First-principles data

compound; symmetry; case; functional; remark; result
IrPb2O4; I4/mmm, #139; -; HSE06; -; calculated band gap 0.00 eV
Zn2Cd2MgO5; P1, #1; ordered, space group P1; HSE06; -; volume 13.6 Å^3/atom
FeSbO4; I41md, #109; +1.2% (001) biaxial strain; r2SCAN; doubtful: the result may have an error that comes from the set-up or the analysis; largest atomic spin magnetic moment 4.019 μ_B
IrCoNi2Al4; I4mm; -; PBEsol; without LO-TO splitting; top zone-centre optical mode 379 cm^-1
CoFeBi2O8; Cmmm; at 3 GPa; LAK; -; "near-Fermi-level density of states (DOS, window half-width ≈ 0.4 eV) 0.240 states/eV per atom; spin polarisation in the vicinity of the Fermi level -46.28 %; largest atomic spin magnetic moment 2.706 μ_B"
HgCdMg2Te4; I-4, #82; -; PBEsol; -; harmonic mean of the directional hole effective masses 0.243 m_e
K2NiPbO4; P2/m; spins alternating (010) planes; GAM; -; net spin moment 0.00 μB/atom
Mo5TaTi2; P42/mmc, #131; -; MACE-MPA-0 (machine-learned potential); -; heat of formation -0.12 eV per atom
Cu8Ag; P-31m, #162; under uniaxial strain of +1% in the [1-100] direction, other dimensions fixed; WC; doubtful: the k-mesh, or the interpolation on it, may be too coarse; near-Fermi-level density of states (DOS, window half-width ≈ 0.2 eV) 0.257 states/eV per atom
Mn5Si3-type Y5Si3; -; -; SevenNet-0 (machine-learned potential); -; heat of formation -0.74 eV per atom
PbSnV6; Pm-3, #200; -; r2SCAN; -; "density ρ 8.580 g/cm³; mean NN distance 2.523 Å; cell parameter a 4.963 Å; average nearest-neighbor distance at the 12-coordinate Pb site 2.784 Å"
AlB2-type CrB2; P6/mmm; -1% biaxial strain in the (0001) plane; AM05; doubtful; "strain-induced change in total energy 2.631 meV atom⁻¹; mean in-plane stress σ∥ (positive = tensile) -6.003 GPa"
InCdZn6Ca8; Cmmm, #65; -; PET-OMat-S (machine-learned potential); -; volume 26.0 Å^3/atom
ZnLi2GeS4; Pmn21, #31; -; PET-OMAD-S (machine-learned potential); -; heat of formation -0.91 eV per atom
Ba2SbTaO6; R-3, #148; at p = 6 GPa; r2SCAN; -; "cell parameter a 5.962 Å; c lattice constant 14.37 Å; density ρ 7.584 g/cm³; mean NN distance 2.154 Å"
C4I4S3; P-1, #2; -; rVV10; doubtful; electron effective mass 0.80 m_e